Computed values

| Crystal | Space group | Theory | Formation energy from the elements [eV atom⁻¹] |
|---|---|---|---|
| Co3Pd | Pm-3m | r2SCAN meta-GGA | 0.05 |
| Mg₂Rh₉Zn | No. 123 | r2SCAN meta-GGA | -0.17 |
| C14H20ClIrN2S | P-1 | r²SCAN+rVV10 | -0.10 |
| Sr₈Ag₂Al | No. 8 | r2SCAN meta-GGA | -0.06 |